DFT results

* Al5InAs6 [Cm, #8], (010)-oriented surface, 12.2 Å film: DFT-PBEsol valence band maximum below the vacuum level 5.29 eV
* GaAl2AsSb2 [Imm2, #44], (100)-oriented surface, 4.2 Å film: PBE+D3(BJ) valence band maximum below the vacuum level 5.16 eV
* ordered W0.5Mo0.5Te2 [C2/m, #12], 2D sheet, 2 layers: rev-vdW-DF2 valence band maximum below the vacuum level 4.97 eV
* cubic InP [F-43m, #216], (110)-oriented surface, 6.3 Å film: HSE06@PBE valence band maximum below the vacuum level 5.62 eV [experiment: ionisation energy = 5.68 eV (single crystal, (110) face, photoelectric threshold)]
* beta-NaFeO2-type ZnGeN2, (010)-oriented surface, 9.6 Å film: PBEsol+D3 valence band maximum below the vacuum level 6.11 eV
* diamond cubic Si [Fd-3m, #227], (110)-oriented surface, 13.6 Å film, hydrogen-capped: rev-vdW-DF2 valence band maximum below the vacuum level 4.69 eV
* InGaZnO4 [R3m], (11-20) surface, 5.0 Å film: DFT-PBE valence band maximum below the vacuum level 5.87 eV
* Cd3SSeTe [Imm2, #44], (010)-oriented surface, 8.9 Å film: HSE06@PBE valence band maximum below the vacuum level 5.92 eV
* CdHgSSe [R3m], (11-20) surface, 4.3 Å film: DFT-PBE valence band maximum below the vacuum level 5.69 eV
* Ga3PAs2 [P3m1, #156], (11-20)-oriented surface, 5.9 Å film: DFT-PBE valence band maximum below the vacuum level 5.01 eV
* ordered Ga0.5Al0.5Sb [R3m, #160], (11-20)-oriented surface, 8.8 Å film: DFT-PBE valence band maximum below the vacuum level 4.70 eV
* LiCrPBr [P3m1, #156], (11-20)-oriented surface, 7.0 Å film: HSEsol valence band maximum below the vacuum level 5.28 eV
* In4GaBi5 [I-4m2], (100) surface, 7.2 Å film: WC valence band maximum below the vacuum level 4.05 eV
* ordered In0.25Ga0.25Al0.5P [Cm, #8], (010)-oriented surface, 3.9 Å film: DFT-PBE valence band maximum below the vacuum level 5.77 eV
* MgSnSSe [R3m, #160], (11-20)-oriented surface, 3.9 Å film: HSEsol valence band maximum below the vacuum level 5.71 eV
* ScAlO3 [C2/m], (100) surface, 6.2 Å film: DFT-PBEsol valence band maximum below the vacuum level 6.63 eV
* In3PAsSb [Imm2, #44], (100)-oriented surface, 11.1 Å film: DFT (r2SCAN) valence band maximum below the vacuum level 4.88 eV
* ordered Si0.5Sn0.5 [P6_3mc, #186], (10-10)-oriented surface, 11.1 Å film, hydrogen-capped: DFT-PBE valence band maximum below the vacuum level 4.51 eV
* AgSbSeTe [P3m1, #156], (11-20)-oriented surface, 8.5 Å film: DFT-PBE valence band maximum below the vacuum level 5.06 eV
* HgZn5Te6 [Cm, #8], (010)-oriented surface, 6.5 Å film: PBEsol+D3 valence band maximum below the vacuum level 5.23 eV
* TiGe2O6 [C2, #5], (001)-oriented surface, 17.3 Å film: revPBE valence band maximum below the vacuum level 8.10 eV
* zinc blende AlAs [F-43m, #216], (110)-oriented surface, 16.2 Å film: HSE06@PBE valence band maximum below the vacuum level 5.73 eV [experiment: AlAs (F-43m): ionisation energy = 6 eV]
* BN, Ge_B in a sheet, 1 in 16: RPBE (remark: doubtful) valence band maximum below the vacuum level 4.91 eV
* H3OCl, 2D sheet: PW91 valence band maximum below the vacuum level 7.98 eV